First-principles data

| compound | symmetry | system | method | remark | lattice strain perpendicular to the (0001) planes [%] |
|---|---|---|---|---|---|
| hexagonal GST-147 | P-3m1 | +3% biaxial strain in the (0001) plane | rev-vdW-DF2 | - | -3.150 |
| Ga5AlAs6 | P3m1 | -1.2% biaxial strain in the (0001) plane | PBEsol | - | 0.571 |
| Zn3S2Te | P3m1 | -1% biaxial strain in the (0001) plane | LDA | - | 0.636 |
| 2H-WSSe | - | -1% biaxial strain in the (0001) plane | PBE+D3(BJ) | - | 0.359 |
| ordered Mg0.2Zn0.8S | R3m | +3% biaxial strain in the (0001) plane | LDA | - | -1.987 |
| ordered Sn0.25Si0.25Ge0.5 | P31m | +3% biaxial strain in the (0001) plane | PBEsol | - | -0.972 |
| WTi3C4 | R-3m | +1% biaxial strain in the (0001) plane | PBEsol | - | -0.634 |
| LiHg3 | P63/mmc | +3.6% biaxial strain in the (0001) plane | PBEsol | - | -3.931 |
| ilmenite TiFeO3 | R-3 | -2.4% biaxial strain in the (0001) plane | PBE | - | 2.362 |
| Hf4WC5 | R-3m | -0.5% biaxial strain in the (0001) plane | PBEsol | - | 0.312 |
| Mg2AsCl | P3m1 | -2.4% biaxial strain in the (0001) plane | PBEsol | - | 1.287 |
| ordered MoSe1.5Te0.5 | P3m1 | -2% biaxial strain in the (0001) plane | PBE+D3(BJ) | - | 0.866 |
| In6WO12 | R-3 | -0.75% biaxial strain in the (0001) plane | PBEsol | - | 0.684 |
| TaNb5N6 | P-62m | -0.8% biaxial strain in the (0001) plane | PBEsol | - | 0.453 |
| VCrMo2N4 | P-3m1 | -2.4% biaxial strain in the (0001) plane | PBE | doubtful | 1.241 |
| MoNbS4 | P-6m2 | -1.2% biaxial strain in the (0001) plane | PBE+D3(BJ) | - | 0.268 |
| Mg2Cd4ZnS7 | R-3m | -2% biaxial strain in the (0001) plane | PBE | - | 1.491 |
| TiSi3C4 | P3m1 | -0.8% biaxial strain in the (0001) plane | PBEsol | - | 0.304 |
| ordered Hg0.5Zn0.5Se | P3m1 | -0.8% biaxial strain in the (0001) plane | r2SCAN | - | 0.611 |
| TaMn2 | P63/mmc | +0.8% biaxial strain in the (0001) plane | PBEsol | - | -0.725 |
| HfFe6Ge6-type LuMn6Sn6 | - | +2% biaxial strain in the (0001) plane | PBE | - | -0.737 |
| Ti8C5 | R-3m | -2.25% biaxial strain in the (0001) plane | PBE | - | 1.216 |
| HfZrC2 | R-3m | +1% biaxial strain in the (0001) plane | PBEsol | - | -0.578 |
| Cd3SSe2 | R3 | +3% biaxial strain in the (0001) plane | r2SCAN | - | -2.793 |